DFT results

The reaction [C4H9O3P]H* + Hf(MeCp)2Me(OMe) → [C4H9O3P]Hf(MeCp)2(OMe)* + CH4 (Hf(MeCp)2Me(OMe) = methoxo(methyl)bis(methylcyclopentadienyl)hafnium) at a full inhibitor layer of butylphosphonic acid (bound by BuPO3H2 → PC4H10O3* + ½ H2; 5.4 per nm²) on bare Cu(111) slab (1.48 nm² cell) was studied in r²SCAN+rVV10 (remark: not checked against measurements; from a constrained structure, not a true saddle), where its transition-state level, with the zero of energy at the separated reactants equals 4.55 eV and its transition-state energy relative to the adsorbed state equals 5.11 eV.
polar orthorhombic (Pca21) ZrO<sub>2</sub> with Sc on 18.8% of the cation sites and compensating vacancies on 4.69% of the O sites (stress-free, one quasi-random Zr26Sc6O61 cell, single domain, axis 1 the long one and 3 along the polarization as counted from fluorite) was studied in r²SCAN+rVV10 (remark: not checked against measurements; a more distorted form of the stress-free polar phase is lower), where its C44 equals 49 GPa, its C55 equals 59 GPa and its C66 equals 79 GPa.
α-aluminum oxide (space group R-3c) was studied in HSE06, where its on-site force constant of O along the softest direction equals 12.7 eV/Å², its middle eigenvalue of the on-site force-constant matrix of O equals 19.8 eV/Å² and its on-site IFC of O (stiffest axis) equals 25.4 eV/Å².
Within r²SCAN-D4/SMD//B3LYP-D4 with no outer waters, the aqueous conversion of [La(NO3)(H2O)7]²⁺ (square antiprismatic, singlet, ligand bound by 1 O) to [La(NO3)(H2O)6]²⁺ (dodecahedral, singlet, ligand bound by 2 O) (balanced by liquid water; ligand, in any protonation state: nitrate) (remark: not checked against measurements) is found to have a standard Gibbs energy change (ΔG°, 25 °C) of -5.3 kJ mol⁻¹.
the sublimation 1/2 Al2(C7H10NO)2(Me)4(s) → AlC9H16NO(g) (C7H10NO has SMILES [O-]N=C1CC2CCC1C2) (molecular crystal, space group C2/c, 2 formula units per primitive cell) was studied in rev-vdW-DF2 (remark: this method missed its lab check on differences between like compounds; this functional's sublimation energies depend on the pseudopotentials), where its electronic sublimation energy (no vibrational corrections) equals 173.8 kJ mol⁻¹ and its approximate solid-to-gas enthalpy change at 298 K (static energy change − 2RT) equals 168.8 kJ mol⁻¹.
the Ir(211) surface with a 2,4-pentanedionate adlayer (1.82 nm² cell, acac: acetylacetonate) was studied in RPBE//rev-vdW-DF2 (remark: not checked against measurements), where its ΔE<sub>f</sub> per adsorbate at θ = 0.5 nm⁻² (ref. CH<sub>4</sub>(g), H<sub>2</sub>O(g), H<sub>2</sub>(g)) equals 5.27 eV, its ΔE<sub>f</sub> per adsorbate at θ = 1.1 nm⁻² (ref. CH<sub>4</sub>(g), H<sub>2</sub>O(g), H<sub>2</sub>(g)) equals 5.30 eV, its ΔE<sub>f</sub> per adsorbate at θ = 1.6 nm⁻² (ref. CH<sub>4</sub>(g), H<sub>2</sub>O(g), H<sub>2</sub>(g)) equals 5.61 eV, its ΔE<sub>f</sub> per adsorbate at θ = 2.2 nm⁻² (ref. CH<sub>4</sub>(g), H<sub>2</sub>O(g), H<sub>2</sub>(g)) equals 5.68 eV, its ΔE<sub>f</sub> per adsorbate at θ = 2.7 nm⁻² (ref. CH<sub>4</sub>(g), H<sub>2</sub>O(g), H<sub>2</sub>(g)) equals 6.02 eV and its ΔE<sub>f</sub> per adsorbate at θ = 4.4 nm⁻² (ref. CH<sub>4</sub>(g), H<sub>2</sub>O(g), H<sub>2</sub>(g)) equals 7.08 eV.
MoO<sub>2</sub>Br<sub>2</sub> + SiH<sub>4</sub> → MoO<sub>2</sub>(SiH<sub>3</sub>)Br + HBr (silylation, gas phase) was studied in transition-state theory with Eckart tunneling on PW6B95-D3(BJ)//ωB97X-D3(BJ) (remark: not checked against measurements), where its log10 of the bimolecular rate constant in cm³/(molecule·s) at 100 °C (high-pressure limit) equals -35.2, its log10 of the bimolecular rate constant in cm³/(molecule·s) at 200 °C (high-pressure limit) equals -30.4, its log10 of the bimolecular rate constant in cm³/(molecule·s) at 300 °C (high-pressure limit) equals -27.2 and its log10 of the bimolecular rate constant in cm³/(molecule·s) at 400 °C (high-pressure limit) equals -24.9.
Within r2SCAN, an O atom (bonded to 2 In and 1 Ga; 3.25 Å from the defect) at interstitial H (charge -1; as a hydroxyl; nearest metals In at 2.7 Å, In at 2.7 Å, Ga at 2.9 Å, In at 3.0 Å and In at 3.0 Å) in amorphous In-Ga oxide (In:Ga = 1:1) (remark: not checked against measurements; a learned potential made the glass; metals trap two of the electrons, and in HSE06 such forms are almost never as stable as charge +1; without the cell's charged background, about 0.2 eV higher per unit of positive charge; with the core hole its sign may differ) is found to have an initial-state O 1s binding energy relative to the average for oxygen in the defect-free film of -0.23 eV and an O 1s binding energy shift without final-state effects, relative to the same atom in the absence of the defect of 0.12 eV.
Within ωB97X-D3(BJ), the transition state of the gas-phase reaction Si(CH3)2(N(CH3)2)2 + SiH3OH → Si(CH3)2(OSiH3)(N(CH3)2) + HN(CH3)2 (singlet path; second reactant: a molecular model of a lone silanol, in its smallest model; surface modeled: silica) is found to have a distance between the H and N atoms of the bond being made of 1.07 Å and a Mayer bond order (MBO) of the H–N bond being formed of 0.79.
Within transition-state theory on PBE0-D3(BJ) with Lindemann falloff, the gas-phase reaction Al(C2H5)2F → AlH(C2H5)F + C2H4 (remark: the same calculation in ωB97M-V missed its lab check on main-group rates; the saddle lies below the separated products) is found to have a log10 of the first-order rate constant in s⁻¹ at 300 °C under 100 Pa of N<sub>2</sub> of -0.1.
Within r2SCAN, a single layer of SnS-type GeS (at +2% biaxial strain, uniform polarization reversal at fixed lattice) (remark: not checked against measurements) is found to have a switching barrier E<sub>b</sub> of 717.36 meV per 4-atom cell.
the gas-phase dissociation iPr-amd → (CH3)2CHNCNCH(CH3)2 + CH3 (parent molecule: the neutral radical of the N,N'-diisopropylacetamidinato ligand) was studied in r²SCAN-D4//ωB97X-D3(BJ) (remark: not checked against measurements), where its bond cleavage energy at 0 K equals 0.96 eV.
GaN (wurtzite), Sc content 41.7% of cation sites ((0001) film at +2% biaxial strain, one quasi-random Ga28Sc20N48 cell) was studied in r²SCAN+rVV10 (remark: not checked against measurements), where its longitudinal bulk acoustic wave velocity along the c axis, open circuit equals 6.62 km/s.
Within HSE06-D3(BJ)//r²SCAN+rVV10, the etch step (*O)3SiF + HF(g) → (*O)2SiF2 + *OH (HF breaking the Si-O back bond) on (101)-oriented SiO<sub>2</sub> in the alpha-cristobalite phase with 4.9 surface F atoms per nm² (1.63 nm² cell) (remark: r2SCAN+rVV10 missed its lab check on barriers) is found to have a ΔE‡ relative to the adsorbed reactants of 1.21 eV, a transition-state energy minus the sum of the isolated reactant energies of 1.05 eV, an activation energy of the reverse reaction of 0.86 eV and an overall E<sub>a</sub> (max. rise from any state to a later state) of 1.21 eV.
Within LAK on r²SCAN geometries, an H atom (neighbours Zn at 1.69 Å (which has 3 O), Zn at 1.69 Å (3 O); nearest O at 2.74 and 2.88 Å) at an O vacancy holding one H (charge -1; as H on metal; the missing O was bonded to 1 Ga and 3 Zn; nearest metals Zn at 2.0 Å, Ga at 2.2 Å, Zn at 2.5 Å, Zn at 2.5 Å and Zn at 2.7 Å) in low-density amorphous structure of InGaZnO<sub>4</sub> at 5.53 grams per cubic centimetre (remark: such values missed their lab check, which had only other elements; a learned potential made the glass; it may ionize in a larger cell; metals trap two of the electrons, and in HSE06 such forms are almost never as stable as charge +1) is found to have a ²H QCC (C_Q) of 0.068 MHz and an EFG asymmetry parameter η of 0.31.
the reaction cyclo[C(CCH2)CCHCHCH]* → cyclo[C(CCH)CCHCHCH]* + H* on Ni/Si-terminated NiSi(111) was studied in r²SCAN+rVV10//rev-vdW-DF2 (remark: the same calculation in rev-vdW-DF2 missed its lab check), where its activation energy (E<sub>a</sub>) relative to the adsorbed reactant state equals 1.22 eV.
[Co(NH<sub>3</sub>)<sub>5</sub>(H<sub>2</sub>O)]^3+ + NH<sub>3</sub> <=> [Co(NH<sub>3</sub>)<sub>6</sub>]^3+ + H<sub>2</sub>O (aqueous) was studied in ωB97M-V/SMD//B3LYP-D4 with no outer waters (remark: this method missed its lab check; the method's mean absolute error on like measurements is 8.1 log units), where its log₁₀ K<sub>bind</sub> (25 °C) equals 8.1 and its standard Gibbs free energy of reaction at 25 °C equals -46.0 kJ mol⁻¹.
Within optB88-vdW//rev-vdW-DF2, the reaction MoCl5(g) + 5/6 (CH3)2NNH2(g) → Mo(s) + 5/3 HCN(g) + 5 HCl(g) (remark: this method missed its lab check, putting depositions too far uphill) is found to have a reaction energy (electronic) of 3.37 eV, a reaction free energy at 200 °C with each gas at 1 bar of -0.47 eV, a reaction free energy at 300 °C with each gas at 1 bar of -1.14 eV and a reaction free energy at 400 °C with each gas at 1 bar of -1.81 eV.
Within r²SCAN+rVV10 with HSE06 band edges, Zr on Ge's site in α-GeSe (space group Pnma) (remark: less sure for a partly filled d or f shell) is found to have an E(+2/+1) - E<sub>VBM</sub> of 0.59 eV and an E<sub>CBM</sub> - E(+2/+1) of 0.76 eV.
Within HSE06+rVV10 on r²SCAN+rVV10 geometries, single Hf adatom on a free-standing pristine 1T-ZrS<sub>2</sub> monolayer (where it lands, in a periodic sheet of 48 atoms) is found to have a highest occupied eigenvalue aligned to the electrostatic vacuum potential on the atom's side of -5.22 eV and a lowest unoccupied eigenvalue aligned to the electrostatic vacuum potential on the atom's side of -4.56 eV.
Within LAK on r²SCAN geometries, an In atom (bonded to 6 O; 3.72 Å from the defect) at interstitial H (charge -1; as H on metal; nearest metals Ga at 1.8 Å, In at 1.9 Å, Ga at 2.8 Å, In at 3.1 Å and In at 3.3 Å) in amorphous indium gallium zinc oxide with an atomic ratio of In:Ga:Zn = 2:2:1 (remark: such values missed their lab check, which had only other elements; a learned potential made the glass; usually not the lowest form at this charge) is found to have a C_Q (e²qQ/h) of ¹¹⁵In of -182 MHz.
Within r²SCAN+rVV10, PH<sub>3</sub> on the bare NiAl(110) surface (coverage 1.08 per nm², intact) is found to have an E<sub>def</sub>,surf of 0.23 eV, an adsorbate strain energy (distortion/interaction analysis) of 0.03 eV, an adsorbate-surface interaction energy E<sub>int</sub> at the adsorbed geometry of -1.36 eV, a nonlocal dispersion contribution to the adsorption energy of -0.20 eV, a zero-point vibrational energy difference upon adsorption of 0.09 eV and a highest adsorbate harmonic frequency of 2391 1/cm.
Within optB88-vdW//rev-vdW-DF2, cyclo[CH<sub>2</sub>CH<sub>2</sub>CH<sub>2</sub>CH<sub>2</sub>CH<sub>2</sub>CH]* + * → cyclo[CH<sub>2</sub>CH<sub>2</sub>CH<sub>2</sub>CH<sub>2</sub>CHCH]* + H* over Rh(211) (remark: not checked against measurements) is found to have a ΔE of reaction with adsorbates at infinite separation of -0.52 eV.
Within ωB97M-V//r²SCAN+rVV10 with a CCSD(T) cluster correction, the reaction SiH4(g) + H* → SiH3* + H2(g) (exchange with a surface group; the molecule's Si atom gives one of its own H atoms to the leaving group, and takes the surface's) at a surface Si atom on H-covered 4H-SiC(0001) (0.98 nm² cell) (remark: not checked against measurements) is found to have an adsorption energy before reaction (negative if bound) of -0.17 eV, a reaction energy from separated reactants to separated products of 1.94 eV, an energy of the adsorbed products relative to the separated reactants, before desorption of 1.89 eV and a desorption energy E<sub>des</sub> (gaseous product) of 0.05 eV.
Within HISS, interstitial F in amorphous In-Ga-Zn oxide (In:Ga:Zn = 1:1:4) (at a site where it rests at charge -1 as a fluoride ion, with F bonded to Zn at 2.24 Å, In at 2.28 Å, In at 2.32 Å, In at 2.59 Å, Fermi level at the conduction band minimum, against ½F2) (remark: a learned potential made the glass; not checked against measurements; one site in one model) is found to have an energy required to form the defect in charge state -1 of -3.81 eV.
Within r²SCAN on r²SCAN+rVV10 geometries, an F atom (in F3W; bonded to W) of the adsorbed product of the step WF4* → WF3* + F* (earlier: WF6 dissociates at its bond to F, then the fragment gives F to the face) on Ru(0001) (clean surface) (coverage 0.99 per nm²) (remark: the product may have lower forms) is found to have a ground-state Bader charge of F of -0.62 e, a net Bader charge of the core-ionized fluorine atom, core-hole charge included of 0.02 e and an adsorbate Bader electron gain in the core-hole state (overstates charge transfer) of 0.91.
the reaction TaOF<sub>3</sub>(g) + e⁻ → TaF<sub>3</sub>⁺(g) + O(g) + 2e⁻ was studied in r²SCAN-D4//ωB97X-D3(BJ) (remark: not checked against measurements), where its 0 K thermochemical limit for the reaction equals 16.22 eV.
Within r2SCAN, a Ga atom (neighbours O at 1.80, 1.85 and 1.86 Å; H at 1.58 Å; nearest metal Zn at 2.98 Å; 1.58 Å from the defect) at an O vacancy holding one H (charge -1; as H on metal; the missing O was bonded to 3 Ga; nearest metals Ga at 1.4 Å, Zn at 2.0 Å, Ga at 2.3 Å, Zn at 3.0 Å and Ga at 3.2 Å) in amorphous In-Ga-Zn oxide (In:Ga:Zn = 1:2:1) (remark: not checked against measurements; a learned potential made the glass; metals trap two of the electrons, and in HSE06 such forms are almost never as stable as charge +1; without the cell's charged background, about 0.2 eV higher per unit of positive charge; with the core hole its sign may differ) is found to have an initial-state Ga 1s binding energy relative to the average for gallium in the defect-free film of -0.01 eV and a Ga 1s binding energy shift without final-state effects, relative to the same atom in the absence of the defect of -0.08 eV.
Within HSE06 on r²SCAN geometries, the c-type threading dislocation in GaN (gallium nitride) (space group P6<sub>3</sub>mc) (Burgers vector [0001], line along [0001], core structure: double 6 ring, with bonds between like atoms, dipole array with cores 19 Å apart) (remark: not checked against measurements) is found to have a dislocation line energy (core + elastic) of 3.678 eV/Å.
[Hf(H<sub>3</sub>SiO<sub>4</sub>)(OH)(H<sub>2</sub>O)<sub>5</sub>]2+ in water (pentagonal bipyramidal, singlet, ligand bound by 1 O, protonated at O ×3; ligand, in any protonation state: silicate) was studied in B3LYP-D4/C-PCM with 12 explicit outer waters, where its mean hafnium–ligand oxygen bond length equals 2.009 Å, its mean Hf–O(hydroxo) distance equals 2.005 Å, its average Hf–O<sub>w</sub> bond distance equals 2.272 Å, its number of H-bonds donated by the solute to the outer waters equals 12 and its number of HOH···solute hydrogen bonds from the outer waters equals 3.
Within ωB97M(2)//PBE0-D3(BJ), the gas-phase reaction OCHCHCO → CHCHO + CO (remark: not checked against measurements; a species has a lower, rearranged form) is found to have a molar reaction enthalpy at 298 K of 319.1 kJ mol⁻¹.
Within r²SCAN+rVV10//rev-vdW-DF2, decomposition of adsorbed Sc(C<sub>2</sub>H<sub>5</sub>)Cl<sub>2</sub> to adsorbed ScCl<sub>2</sub> and adsorbed C<sub>2</sub>H<sub>5</sub> on Al/Sc-terminated Al<sub>3</sub>Sc(111) (remark: this method puts whole depositions too far uphill) is found to have a ΔE of reaction with adsorbates at infinite separation of 0.03 eV.